First-principles data

* intermetallic CoCuAl [F-43m], under biaxial strain of +1.5% in the (111) plane: PW91 magnetic moment 0.29 μB/atom